[HSE12] gadolinium pyrosilicate (Gd2Si2O7) (C2/m): computed bandgap energy = 6.80 eV
[r2SCAN meta-GGA] CuPtCo5 (I4mm), +0.75% shear strain between [110] and [001]: computed bandgap energy = 0.00 eV
[HSE06 hybrid DFT] ZnPb3SSe3 (Amm2), at 1 GPa: computed bandgap energy = 0.82 eV
[mBJ] SnHgLi2S2Te2 (Fmm2): computed bandgap energy = 1.00 eV
[HSE06 hybrid DFT] Zn3MgCdO5 (P1), -1.2% uniaxial strain along [010]: computed bandgap energy = 2.42 eV
[r2SCANh] ZrP2O6H2 (P-3m1): computed bandgap energy = 5.91 eV
[HSE06 hybrid DFT] high-pressure clinoenstatite (MgSiO3) (C2/c), +3.6% shear strain between [001] and [010]: computed bandgap energy = 6.65 eV [experimental value: unstrained MgSiO3 (enstatite, Pbca): band gap 8.8 eV (300 K, normal-incidence specular reflectance)]
[r2SCAN0] C9H8BrNO (P-1), at 2 GPa: computed bandgap energy = 4.87 eV
[HSE06 hybrid DFT] ScMn2In4 (I4/mmm): computed bandgap energy = 0.00 eV
[N12] InAu3Sb2 (Cmcm): computed bandgap energy = 0.00 eV
[DFT (PBEsol)] Ir5RuMoTa (Pmm2): computed bandgap energy = 0.00 eV
[HSE06 hybrid DFT] RuTa3 (Pm-3n): computed bandgap energy = 0.00 eV